Computed values

Within r2SCAN, the (010) face of Ca2Pd2Ga [C2/c] (slab thickness = 11.3 Å) is found to have a surface energy of 1.08 J/m².